theta-Al2O3 (space group C2/m), Mg on Al's site next to interstitial H, charge +1, spin 1/2, on the Al site with 6 O at a mean 1.93 Å, about C1 symmetry, nucleus: Mg with 6 O at 1.94 to 2.17 Å, part of the defect, 2.11 Å from the atom with the most spin by HSE (remark: HSE06, which gave the structure, may spread the hole too far; the isotropic part lacks core polarization) → principal value of A(²⁵Mg) with the lowest magnitude 1.53 MHz, principal value of A(²⁵Mg) with the second-largest magnitude 2.31 MHz, largest-magnitude principal value of the ²⁵Mg hyperfine tensor 2.33 MHz